Calculated properties

Formula  Case  Theory  Remark  Imaginary vibrational wavenumber of the carbon atom in a frozen host matrix, lowest of three modes [cm^-1]  Frozen-host C vibrational frequency ν2 (second of three in ascending order) [cm^-1]  C vibrational frequency (frozen host, highest of three modes) [cm^-1]
added carbon atom in amorphous Mo₂C  in one cell, at the highest saddle of the easiest endless path, with nearby atoms C 1.41, Mo 2.05, Mo 2.07, Mo 2.08, Mo 2.60 Å away  r2SCAN  a learned potential made the glass  229  671  856